First-principles data

Cr substituting for Al at the (111) antiphase boundary in Al3Sc in Pm-3m (with a shift of 1/2[1-10]) was studied in r²SCAN (remark: not checked against measurements), where its E_seg at the site nearest the fault plane, negative for binding equals 0.072 eV, its ΔE_seg (most favorable site near the fault, negative = segregation favored) equals -0.412 eV and its change in fault energy per 1% of sites, estimated for a dilute random solid solution equals 0.0 mJ/m².